Simulation summary

- a-InGaZnO (In:Ga:Zn = 4:1:1), In atom (bonded to 6 O at 2.07 to 2.50 Å), quenched sample no. 2, free of defects: LAK on r²SCAN geometries (remark: such values missed their lab check, which had only other elements; a learned potential made the glass) QCC C_Q for In-115 181 MHz
- bare Ru(0001) slab, reaction C5H14NSi* + H2 → SiMe3(NMe2) + H* at a full inhibitor layer of (dimethylamino)trimethylsilane (bound by SiMe3(NMe2) → SiC5H14N* + ½ H2; 1.9 per nm²), cell footprint 1.57 nm², gas pressure set to 10 Pa: transition-state theory on r²SCAN+rVV10 (remark: this method missed its lab check on layers' densities and losses; a barrierless path may exist) log10(k_−1/s⁻¹) for the reverse step at 250 °C 8.7, log10 of the reactive sticking probability at 250 °C -2.3
- *MoF2 → *MoF + *F on Mo(110) predosed with fluorine to 3.6 atoms nm⁻², A = 1.12 nm²: rev-vdW-DF2 (remark: this method puts whole depositions too far uphill) ΔE_r (each adsorbed species calculated separately) 0.24 eV
- amorphous WO3 with 4.1 OH per nm² (a model of tungsten's native oxide), reaction [C4H12NSi]H* + Hf(NMe2)4 → [C4H12NSi]Hf(NMe2)3* + HNMe2 (Hf(NMe2)4 = tetrakis(dimethylamido)hafnium) at a full inhibitor layer of bis(dimethylamino)dimethylsilane (bound by SiMe2(NMe2)2 + 2 H* → SiC4H13N* + C2H7N; 2.0 per nm²), less one molecule per cell,, 1.46 nm² cell: rev-vdW-DF2//r²SCAN+rVV10 (remark: not checked against measurements; one patch of a glass that a learned potential made) apparent activation energy relative to the separated reactants 0.00 eV, activation barrier relative to the adsorbed state 0.83 eV, ΔE, separated reactants → adsorbed products -0.71 eV, ΔE, separated reactants → separated products -0.06 eV